Computed values

Compound & System & Functional & Wiberg bond index of the Ge–Si bond to the leaving group & Central Ge atomic charge (IAO) [e] & q$_{IAO}$(leaving Si) [e] \\
\hline
the second transition state in the aqueous oxidation of the Ge-Si bond of Ge(OH)2F-SiH3 (a cluster model of SiGe) by peracetic acid & 3 further explicit waters, etchant at 1 mol/L, multistep oxidation; at this point: Si-O forms and Ge-O breaks & ωB97M-V/SMD//B3LYP-D4 & 0.86 & 1.34 & 0.52 \\